[r²SCAN+rVV10] hydrogenated amorphous silicon, with 10% H (modelled as H12Si108), reaction Si-Si + CH3OH → Si-OCH3 + H-Si of one molecule with one Si-Si bond, at one 2.45 Å bond picked for a low transition state, with the attacked Si bonded to 1 H and 3 Si, and the leaving Si to 4 Si at angles of 109°, 119° and 122° to the bond (remark: not checked against measurements; a learned potential made the glass; some cells of the glass have a lower form): E(pre-reaction complex) − E(empty glass) − E(free molecule) = -0.56 eV
[r²SCAN on r²SCAN+rVV10 geometries] La₂Si₂O₇ in the amorphous state, reaction Si-O + NH3 → Si-NH2 + H-O of one molecule with one Si-O bond, at a 1.71 Å scissile bond chosen as representative, where the attacked silicon has 4 O ligands and the leaving oxygen binds 2 Si and 1 La at 88° and 127° to the bond (remark: not checked against measurements; a learned potential made the glass; other bonds change too; the search is unsure in glasses with a metal; includes a lasting rearrangement of the glass): E(pre-reaction complex) − E(empty glass) − E(free molecule) = 0.79 eV
[r²SCAN on r²SCAN+rVV10 geometries] amorphous TeO2, reaction Te-O + NH3 → Te-NH2 + H-O of one molecule with one Te-O bond, at one 1.99 Å bond picked as typical, with the attacked Te bonded to 4 O, and the leaving O to 2 Te at an angle of 126° to the bond (remark: not checked against measurements; a learned potential made the glass): E(pre-reaction complex) − E(empty glass) − E(free molecule) = 0.03 eV
[rev-vdW-DF2 on r²SCAN+rVV10 geometries] amorphous GeSe2, reaction Se-Se + CH3OH → Se-OCH3 + H-Se of one molecule with one Se-Se bond, at one 2.38 Å bond picked for a low transition state, with the attacked Se bonded to 1 Ge and 1 Se, and the leaving Se to 1 Ge and 1 Se at an angle of 96° to the bond (remark: not checked against measurements; a learned potential made the glass; counted from a lower form of the glass): E(pre-reaction complex) − E(empty glass) − E(free molecule) = -0.64 eV
[r²SCAN on r²SCAN+rVV10 geometries] a-SiO₂ (normal density, bond-switching model), reaction Si-O + H2 → Si-H + H-O of one molecule with one Si-O bond, scission of one 1.64 Å bond chosen for its low-energy product, with 4 O around the attacked silicon and 2 Si subtending 143° at the leaving oxygen (remark: not checked against measurements; the glass is a bond-switching model): E(pre-reaction complex) − E(empty glass) − E(free molecule) = -0.04 eV
[rev-vdW-DF2 on r²SCAN+rVV10 geometries] amorphous GeS2, reaction S-S + HCl → S-Cl + H-S of one molecule with one S-S bond, at one 2.06 Å bond picked as typical, with the attacked S bonded to 1 S and 1 Ge, and the leaving S to 1 S and 1 Ge at an angle of 94° to the bond (remark: not checked against measurements; a learned potential made the glass): E(pre-reaction complex) − E(empty glass) − E(free molecule) = -0.34 eV
[rev-vdW-DF2 on r²SCAN+rVV10 geometries] Al₃O₃N in the amorphous state, reaction Al-O + H2 → Al-H + H-O of one molecule with one Al-O bond, at one 1.78 Å bond picked for a low product, with the attacked Al bonded to 4 O and 1 N, and the leaving O to 3 Al at angles of 131° and 134° to the bond (remark: not checked against measurements; a learned potential made the glass; the search is unsure in glasses with a metal): E(pre-reaction complex) − E(empty glass) − E(free molecule) = 0.78 eV
[rev-vdW-DF2 on r²SCAN+rVV10 geometries] a-SiO_x with x = 1.75 (simulation cell: Si₄₀O₇₀), reaction Si-Si + NH3 → Si-NH2 + H-Si of one molecule with one Si-Si bond, one scissile bond of 2.37 Å chosen for a low-energy transition state, 2 O and 2 Si around the attacked Si, 3 O and 1 Si around the leaving Si at 103°, 112° and 117° to the scissile bond (remark: not checked against measurements; the glass is a bond-switching model): E(pre-reaction complex) − E(empty glass) − E(free molecule) = -0.32 eV
[PBE0-D3(BJ) on r²SCAN+rVV10 geometries] Y₂Si₂O₇ in the amorphous state, reaction Si-O + NH3 → Si-NH2 + H-O of one molecule with one Si-O bond, for one 1.61 Å Si–O bond chosen for a low-energy transition state, attacked Si bonded to 4 O, leaving O bonded to 1 Si and 2 Y at 120° and 130° to that bond (remark: not checked against measurements; a learned potential made the glass; other bonds change too; the search is unsure in glasses with a metal): E(pre-reaction complex) − E(empty glass) − E(free molecule) = -0.80 eV
[r²SCAN+rVV10] BPSG dielectric containing three boron and two phosphorus atoms per 14 silicon atoms (represented by Si₂₈B₆P₄O₇₅), reaction Si-O + H2S → Si-SH + H-O of one molecule with one Si-O bond, scission of a representative 1.61 Å bond, with 4 O around the attacked silicon and 2 Si subtending 150° at the leaving oxygen (remark: not checked against measurements; the glass is a bond-switching model): E(pre-reaction complex) − E(empty glass) − E(free molecule) = -0.35 eV
[PBE0-D3(BJ) on r²SCAN+rVV10 geometries] WO₃ in the amorphous state, reaction W-O + HF → W-F + H-O of one molecule with one W-O bond, scission of a representative 1.93 Å bond, with 6 O around the attacked tungsten and 2 W subtending 109° at the leaving oxygen (remark: not checked against measurements; a learned potential made the glass; its cells are open ones, with large voids; the search is unsure in glasses with a metal): E(pre-reaction complex) − E(empty glass) − E(free molecule) = -0.40 eV
[rev-vdW-DF2 on r²SCAN+rVV10 geometries] Si₄O₅N₂ in the amorphous state, reaction Si-O + H2 → Si-H + H-O of one molecule with one Si-O bond, a single typical 1.65 Å bond between the attacked Si (bound to 2 O, 2 N) and the leaving O (bound to 2 Si, bond angle 139°) (remark: not checked against measurements; a learned potential made the glass): E(pre-reaction complex) − E(empty glass) − E(free molecule) = 0.18 eV